Simulation summary

| Compound | Symmetry | System | Theory | Remark | Result |
|---|---|---|---|---|---|
| indium gallium oxide (amorphous, 1 In per 2 Ga) | - | O atom (bonded to 2 Ga at 1.79 to 1.80 Å), defect-free, melt-quenched sample 8 | HSE06 on r2SCAN geometries | such values missed their lab check; a learned potential made the glass; the sign means little, as η is near 1 | C_Q (e²qQ/h) of ¹⁷O 4.79 MHz |
| hydroxylated (-111) face of monoclinic-phase ZrO2 bearing 4.5 bridging OH groups per square nanometer | - | C atom (bonded to H, C and N; 1.6 Å above the adsorbate-free surface's top heavy atom) of intact adsorbed imidazole, adsorbate coverage of 0.75 per nm² | HSE06 ΔSCF on r2SCAN+rVV10 geometries | its lab check passed, but had no case like this | BE(C 1s) relative to E_vac of the surface prior to adsorption (single-line experimental calibration) 290.68 eV |
| diffusion of hydrogen atoms along the Σ9 coincidence-site-lattice symmetric tilt boundary (221)[1-10] in fcc iridium | - | - | r2SCAN | this method missed its lab check | segregation energy, E_seg, with respect to the most stable bulk site in Ir (negative for attraction) -0.87 eV |
| indium gallium oxide (amorphous, 2 In per 1 Ga) | - | O atom (bonded to 3 In and 1 Ga; 3.30 Å from the defect) at an O vacancy holding two H (charge +2; as one H on metal and a hydroxyl; the missing O was bonded to 2 In and 2 Ga; nearest metals Ga at 1.9 Å, In at 2.2 Å, In at 2.3 Å, Ga at 3.3 Å and Ga at 3.5 Å) | LAK on r2SCAN geometries | such values missed their lab check; a learned potential made the glass | C_Q (e²qQ/h) of ¹⁷O 2.73 MHz |
| hydroxylated (-111)-oriented monoclinic HfO2 surface with 2.3 × 10¹⁴ terminal and 2.3 × 10¹⁴ bridging OH per cm² | - | band of the umbrella of CH3 bonded to C (2 modes per cell) at the reacting site after the step O-H* + AlEt3 → O-AlEt2* + C2H6, in-plane cell area of 1.3 nm² | r2SCAN+rVV10 | not checked against measurements; the product may have lower forms | IR band intensity per simulation cell (electric field along the surface normal) 0.0 km/mol |
| La-substituted polar orthorhombic HfO2 with La on 6.25% of cation sites and 1.56% of the O sites vacant to compensate it | - | biaxially strained (+2%) (111) film, single Hf30La2O63 SQS, coherent polarization reversal by exchange of the polar and nonpolar spacer layers | r2SCAN+rVV10 | - | mean anion displacement between the two polarization states, relative to the cations 0.446 Å; average dynamical charge per anion along the switching path -1.94 e |
| AlN | - | O(N)–C(N) complex, charge -1, spin 1/2, about Cs symmetry, nucleus: O with 4 Al at 1.84 to 2.03 Å, part of the defect, 2.02 Å from the atom with the most spin | HSE06 | this charge is never the stable one | PAW-sphere p spin population of the atom 0.047 electrons |
| 4H-SiC | No. 186 | V(Si)–S(C) complex, 4H polytype, charge 0, spin 1, on the hexagonal site of C and the hexagonal site of Si, about Cs symmetry, nucleus: S with 3 Si at 2.16 to 2.17 Å, part of the defect, 3.04 Å from the atom with the most spin | DD-PBE0 on HSE06 geometries | the isotropic part lacks core polarization | isotropic component of the sulfur-33 hyperfine interaction -7.02 MHz; ³³S axial hyperfine coupling constant b (where A∥ = a + 2b) 0.18 MHz |
| gaseous Ni(SiH3)(dmap) | - | dmap: 1-dimethylamino-2-propoxide | r2SCAN-D4//ωB97X-D3(BJ) | the singlet is spin-contaminated, so the true gap may be twice this | ES − ET 32.9 kJ mol⁻¹ |
| a free-standing (010) film of 6 cation layers cut from polar orthorhombic (Pca21) Hf0.5Zr0.5O2 | - | polar axis c, Hf and Zr in alternate planes, with 2 H2O taken up on each face per 27 Å² cell | PBEsol on r2SCAN+rVV10 geometries | the same calculation in r2SCAN+rVV10 missed its lab check | surface energy per unit area (mean of both faces, relative to the crystal and free H2O at 0 K) -0.2 J/m2 |
| gallium zinc oxide (amorphous, 5 Ga per 1 Zn) | - | O atom (bonded to 3 Ga; 3.07 Å from the defect) at an O vacancy holding one H (charge +1; as H on metal; the missing O was bonded to 3 Ga; nearest metals Ga at 1.9 Å, Ga at 2.0 Å, Ga at 2.1 Å, Ga at 3.0 Å and Ga at 3.5 Å) | HSE06 on r2SCAN geometries | such values missed their lab check; a learned potential made the glass | C_Q (e²qQ/h) of ¹⁷O 2.38 MHz |
| indium gallium oxide (amorphous, 1 In per 5 Ga) | - | Ga atom (bonded to 4 O; 3.96 Å from the defect) at an O vacancy (charge 0; the missing O was bonded to 3 Ga; nearest metals Ga at 1.9 Å, Ga at 2.2 Å, Ga at 2.4 Å, Ga at 2.6 Å and Ga at 3.9 Å) | r2SCAN | not checked against measurements; a learned potential made the glass; with the core hole its sign may differ | Ga 1s binding energy shift in the initial-state approximation, relative to the Ga mean in the pristine film 0.24 eV; change in the atom's initial-state Ga 1s binding energy on introducing the defect 0.11 eV |
| bare Cu(100) surface | - | ordered monolayer of the phosphonic acid C6H6F9O3P (R-PO(OH)2 → RPO3H* + ½ H2, R = 1H,1H,2H,2H-perfluorohexyl), grafting density 3.16 molecules/nm², 1 per simulation cell | rev-vdW-DF2 | this kind of calculation missed its lab check; such tilts were far too large | θ_tilt of the chains (vs surface normal) 39 degrees |
| indium zinc oxide (amorphous, 5 In per 1 Zn) | - | O atom (bonded to 2 In and 2 Zn at 2.08 to 2.36 Å), defect-free, melt-quenched sample 3 | HSE06 on r2SCAN geometries | such values missed their lab check; a learned potential made the glass | C_Q (e²qQ/h) of ¹⁷O -3.11 MHz |
| gallium vacancy near the interface of Al2SiO5 with the (0001) surface of GaN | - | in GaN, 6.1 Å from interface 1 (GaN (0001), Ga face, against Al2SiO5), 4 N neighbours | HISS | one site in one model; the defect moves or rebonds away from this site; not converged with the cell's size; a broken-symmetry spin state; the same calculation in HSE06 missed its lab check | U_eff (q = +2) -0.64 eV |
| Sc-substituted polar orthorhombic Hf0.25Zr0.75O2 with Sc on 6.25% of cation sites and 1.56% of the O sites vacant to compensate it | - | σ = 0, Zr23Hf7Sc2O63 SQS (one configuration), lowest path found for P reversal of 32 f.u., no constraint on the path | r2SCAN+rVV10 | not checked against measurements; its saddle is one of uniform reversal | barrier height for polarization switching 32.6 meV per formula unit |
| rutile SnO2 | P42/mnm | Hg on Sn's site, charge -1, spin 1/2, about C2h symmetry, nucleus: O with 3 Sn at 2.05 to 2.08 Å, 4.69 Å from the atom with the most spin, mean of 2 alike | HSE06 | - | a_iso(¹⁷O) -8.60 MHz; A_dip(¹⁷O) (A∥ = A_iso + 2A_dip) -3.17 MHz; eQV_zz/h at the ¹⁷O nucleus 6.61 MHz; asymmetry parameter of the electric-field-gradient (EFG) tensor 0.13; site spin magnetisation (Voronoi-cell integration) 0.018 electrons; PAW-sphere s spin population of the atom 0.001 electrons |
| bare InAs(111)B surface in its (2×2) phase | - | reaction SiH4(g) → SiH3* + H* (dissociative adsorption) at two atoms of one trimer (bare As and bare As), A = 1.92 nm² per surface cell | r2SCAN+rVV10 | - | ZPE correction to the activation barrier, relative to the adsorbed state -0.07 eV; zero-point energy correction to the transition-state energy relative to the separated reactants -0.04 eV; ZPE shift of the initial-state adsorption energy (before reaction) 0.03 eV |
| reaction RhCl(CO)* → RhCl* + CO* on Al/Rh-terminated RhAl(110) precovered with 4.0 Cl per nm² | - | in-plane cell area 1.01 nm² | harmonic transition-state theory on rev-vdW-DF2 | this method missed its lab check on clean surfaces' barriers; the barrier may be too high, as the path starts above the reactants' lowest state | log10 of the reverse reaction rate per site in s⁻¹ at unit coverages and 300 °C 9.1 |
| hydroxylated α-cristobalite SiO2(101) with 4.9 single silanols per nm² | - | reaction O-AlH2(NMe3)* + O3 → O-AlH(NMe3)(OOOH)* (oxidant's insertion; following O-H* + AlH3(NMe3) → O-AlH2(NMe3)* + H2; the grafted Al is bonded to one O of the surface), A = 1.63 nm² per surface cell | rev-vdW-DF2//r2SCAN+rVV10 | not checked against measurements | E_ads before reaction (negative = bound) -0.30 eV; energy of reaction, from isolated reactants to product -3.83 eV; E(product, best site found) − E(separated reactants) -3.98 eV |
| SiH2Cl2* dissociation to SiH2Cl* + Cl* on the Ru/Si termination of CsCl-type RuSi(110), Si-precovered at 14.4 nm⁻² | - | in-plane cell area 0.97 nm² | harmonic transition-state theory on optB88-vdW//rev-vdW-DF2 | the same calculation in rev-vdW-DF2 missed its lab check on clean surfaces' barriers | log10 of the forward rate constant in s⁻¹ at 200 °C 1.6; log10 of the forward rate constant in s⁻¹ at 300 °C 3.4; log10 of the forward rate constant in s⁻¹ at 400 °C 4.7; base-10 logarithm of the reactive sticking coefficient at 300 °C -8.5 |
| gas-phase negative ion formation via e⁻ + TeCl(NiPr2) → Te(NiPr2) + Cl⁻ | - | - | r2SCAN-D4//ωB97X-D3(BJ) | not checked against measurements | 0 K thermochemical limit for the reaction -0.85 eV |
| Si-O scission by HF(aq) in SiF3-OAl(OH)2(H2O) (Al silicate cluster) | - | explicit solvation by 3 further H2O, 1 mol dm⁻³ etchant, by an associative mechanism | PBE0-D3(BJ)/SMD//B3LYP-D4 | this method missed its lab check; includes the metal's uptake of water; the metal may hold too few waters; forms with a further bridge, which can be much lower, were left out | relative Gibbs energy of intermediate 3 (adduct, 25 °C, separated reactants = 0) -12.9 kJ mol⁻¹; ΔG of adduct intermediate IM4 with respect to the separate reactants at 25 °C -12.7 kJ mol⁻¹; G_rel of the 5th TS (Si-O bond scission, T = 25 °C, referenced to separated reactants) 25.9 kJ mol⁻¹; Gibbs free energy of the product complex relative to the separated reactants at 25 °C -5.7 kJ mol⁻¹ |
| Al7BN8 | No. 8 | Ru(Al), chemically ordered alloy, 4b site, 4 N neighbors, mean bond length 1.90 Å | HSE06 | - | most positive stable charge 3 e; lower end of the stable charge-state range -3 e |
| gallium vacancy near the interface of SiO2 with the (1-100) surface of GaN | - | d = 4.3 Å from interface 2 into GaN, NN: 4 N | HSE06 | one site in one model | net spin magnetic moment in charge state -3 0.00 μB; smallest N-N interatomic distance across the vacant site (charge state -3) 3.50 Å |
| the aqueous cleavage of the Si-N bond of SiF3-N(SiH3)2 (a cluster model of silicon nitride) by H2O2 (keeping its O-O bond) | - | 3 further explicit waters, etchant at 1 mol/L, associative path | PBE0-D3(BJ)/SMD//B3LYP-D4 | this method missed its lab check | G_rel of the reactant complex (RC) at 25 °C, with the infinitely separated reactants set to zero 33.4 kJ mol⁻¹; Gibbs free energy of the first transition state (Si-O bond formation) relative to the separated reactants at 25 °C 47.4 kJ mol⁻¹; ΔG(INT1, adduct) at 25 °C relative to separated reactants 19.8 kJ mol⁻¹; ΔG‡(TS2, H transfer) measured from the separated reactants at 25 °C 54.9 kJ mol⁻¹; ΔG(IM2) relative to isolated reactants (adduct, T = 25 °C) 16.3 kJ mol⁻¹; TS3 free energy referenced to the free reactants (H transfer, 25 °C) 37.3 kJ mol⁻¹ |
| phosphorus substituting for copper at the coincidence interface between Al-terminated θ-CuAl2(001) and N-terminated WC-type TaN(0001) | - | 1 solute per 1.08 nm², 3:15 surface unit cell match, twist angle 15°, TaN strain 0.1% and -3.7% | r2SCAN | not checked against measurements; an idealized interface, with no sites tried inside the TaN | solute segregation energy to the energetically preferred site from a substitutional site in bulk CuAl2 (negative if bound) -1.00 eV |
| Si–C scission (cluster: Si(OH)F2-CH3, model for: low-k SiCOH, etchant: aq. HF with H3O⁺) | - | 3 extra explicit H2O, [preassociated etchant] = 1 M, associative alternative to the lowest-energy path found | DLPNO-CCSD(T)/CBS//B3LYP-D4 plus ωB97M-V/SMD solvation | this method missed its lab check | Gibbs free energy barrier at 25 °C (largest rise from the reactants or any preceding minimum) 159.4 kJ mol⁻¹ |
| additional manganese atom in the amorphous Al2O3 matrix | - | +2 charge state, Fermi level at the middle of the gap, averaged over supercells using the most stable site in each | r2SCAN | not checked against measurements; a learned potential made the glass; the glass settled further in some cells | solution energy relative to bulk Mn -0.16 eV; formation energy with μ_Mn set to the energy of an isolated Mn atom -3.38 eV |
| amorphous multicomponent oxide with In, Ga and Zn cations in a mole ratio of 1:1:2 | - | O vacancy with one H 3.4 Å away (charge 0; as H on metal; the missing O was bonded to 2 Ga and 1 Zn; the metals nearest to the vacant site are Ga at 1.3 Å, Ga at 2.0 Å, Zn at 2.6 Å, Zn at 3.1 Å and Zn at 3.4 Å) | HSE06 | not checked against measurements; a learned potential made the glass; a separate and much higher structure than the next lower charge's | relative energy referenced to the average of the two adjacent charge states (if positive, not stable at any Fermi level) 2.17 eV |
| polar o-Hf0.5Zr0.5O2(001) (space group Pca2_1) between TaC(001) electrodes in short circuit | - | abrupt monodomain MFM stack, ordered alloy of 8 cation layers, rs-TaC strained to the ferroelectric's lattice, P with respect to cubic fluorite | TASK on r2SCAN+rVV10 geometries | the same calculation in HSE06 missed its lab check; the electrode is strained by up to 5.3% | n-type SBH (polarization away from the interface) 3.22 eV; electron injection barrier at the electrode to which the polarization points 1.60 eV; hole Schottky barrier height with polarization pointing away from the interface 2.14 eV; p-type SBH (polarization into the interface) 3.76 eV |
| gaseous CoCp(CO)(NCMe) | - | name: (acetonitrile)(carbonyl)(cyclopentadienyl)cobalt | binary-encounter-Bethe (BEB) theory on G0W0 levels//ωB97X-D3(BJ) | not checked against measurements; a ground state's spin is unsure | 8 eV total electron ionisation (EI) cross-section 0.593 Å²; 10 eV total electron ionisation (EI) cross-section 1.62 Å²; 12 eV total electron ionisation (EI) cross-section 2.68 Å²; 15 eV total electron ionisation (EI) cross-section 5.00 Å²; 20 eV total electron ionisation (EI) cross-section 10.1 Å²; 30 eV total electron ionisation (EI) cross-section 18.0 Å² |